According to PBEsol, Ni<sub>5</sub>PtAl<sub>2</sub> [#139] has a B<sub>0</sub> of 210 GPa.

At the PET-OMat-S+D3(BJ) (machine-learned potential) level, Hf3TiS8 [R-3m] shows a B<sub>0</sub> of 40 GPa.

According to PET-OMAD-S+D3(BJ) (machine-learned potential), ordered GaTe<sub>0.5</sub>S<sub>0.5</sub> [#12] has a B<sub>0</sub> of 36 GPa.

At the PBEsol level, YSc2Ag3S6 [P31m] shows a B<sub>0</sub> of 75 GPa.

At the SevenNet-l3i5 (machine-learned potential) level, ordered Ta<sub>0.5</sub>Nb<sub>0.5</sub>CoP [#31] shows a B<sub>0</sub> of 239 GPa.

At the PBEsol level, MgZr<sub>2</sub>As<sub>2</sub> [#127] shows a B<sub>0</sub> of 111 GPa.

At the HSE06 level, NbW<sub>4</sub>AlN<sub>6</sub> [#156] shows a B<sub>0</sub> of 284 GPa.

At the SevenNet-l3i5 (machine-learned potential) level, ordered CaTa<sub>0.5</sub>Nb<sub>1.5</sub>Ru<sub>3</sub> [#107] shows a B<sub>0</sub> of 127 GPa.

According to PBEsol, Ca<sub>4</sub>MgTe<sub>5</sub> [#71] has a B<sub>0</sub> of 42 GPa.

According to PBEsol, ordered Sr<sub>0.5</sub>Ca<sub>1.5</sub>Zn [#99] has a B<sub>0</sub> of 25 GPa.

At the SevenNet-0 (machine-learned potential) level, ordered In<sub>0.5</sub>Ga<sub>0.25</sub>Al<sub>0.25</sub>P<sub>0.5</sub>As<sub>0.5</sub> [#5] shows a B<sub>0</sub> of 61 GPa.

According to PBEsol, Fr<sub>3</sub>OI [#194] has a B<sub>0</sub> of 11 GPa.

According to PET-OMAD-S (machine-learned potential), Cd<sub>5</sub>HgS<sub>2</sub>Se<sub>4</sub> [#1] has a B<sub>0</sub> of 53 GPa.

According to Stillinger-Weber (force field), Zn3Cd5SeTe7 [Pmm2] has a B<sub>0</sub> of 49 GPa.

At the PET-OMat-S (machine-learned potential) level, ordered Fe<sub>3</sub>Al<sub>0.75</sub>Ga<sub>0.25</sub> [#44] shows a B<sub>0</sub> of 120 GPa.

According to MACE-MPA-0 (machine-learned potential), CoNi<sub>2</sub> [#71] has a B<sub>0</sub> of 221 GPa.

According to PET-OMat-S (machine-learned potential), Ba<sub>4</sub>Sr<sub>8</sub>Mg<sub>3</sub>In [#107] has a B<sub>0</sub> of 13 GPa.

According to PET-OMat-S (machine-learned potential), Ta<sub>3</sub>MoW<sub>4</sub>B<sub>4</sub> [#38] has a B<sub>0</sub> of 282 GPa.

At the PBEsol level, ordered Hf<sub>0.5</sub>Ti<sub>0.5</sub>NbO<sub>4</sub> [#35] shows a B<sub>0</sub> of 220 GPa.

According to PBEsol, Ti<sub>3</sub>Fe<sub>5</sub>RuSi<sub>2</sub>Ge [#8] has a B<sub>0</sub> of 246 GPa.

At the MACE-MPA-0 (machine-learned potential) level, BaLaTe<sub>2</sub> [#166] shows a B<sub>0</sub> of 42 GPa.

According to MACE-MPA-0 (machine-learned potential), ZrSnGeSiO<sub>8</sub> [#1] has a B<sub>0</sub> of 13 GPa.

According to PBEsol, WS<sub>2</sub>O [#123] has a B<sub>0</sub> of 137 GPa.

At the PBEsol level, LuHf2In5 [Cmmm] shows a B<sub>0</sub> of 85 GPa.

According to SevenNet-l3i5 (machine-learned potential), PbSn<sub>2</sub>HgTe<sub>4</sub> [#10] has a B<sub>0</sub> of 38 GPa.

At the PBEsol level, MnFe<sub>2</sub>Ni<sub>2</sub> [#123] (remark: doubtful: it relaxed to a cell whose proportions differ from the given one's by over 8%) shows a B<sub>0</sub> of 206 GPa.

According to r²SCAN, ordered PbSnSe<sub>0.5</sub>Te<sub>1.5</sub> [#166] has a B<sub>0</sub> of 45 GPa.

According to PBEsol, Pt<sub>4</sub>Ni<sub>3</sub>Ga [#139] has a B<sub>0</sub> of 242 GPa.

At the PBEsol level, Sn<sub>5</sub>HgSe<sub>6</sub> [#12] shows a B<sub>0</sub> of 57 GPa.

According to PET-OMAD-S (machine-learned potential), ordered Hf<sub>1.75</sub>Ti<sub>0.25</sub>Sn [#12] has a B<sub>0</sub> of 116 GPa.

At the MACE-MPA-0 (machine-learned potential) level, Ni2Pd4Ge3 [Amm2] shows a B<sub>0</sub> of 142 GPa.

At the PET-OMAD-S (machine-learned potential) level, CsAsH [#12] shows a B<sub>0</sub> of 10 GPa.